La4GeSe3 (space group Pm-3m) | r2SCAN+rVV10 | Ep,mid/Ep,max of the three principal plasma energies: 1 | integrated solar absorptance A_sol of an optically flat surface: 60 % | visible light transmission (VLT) at 10 nm film thickness: 56 % | −ε1/ε2 at 633 nm: 0.00 | reflectivity at 633 nm: 27 % | difference in reflectivity between polarization directions at a wavelength of 633 nm: 0 points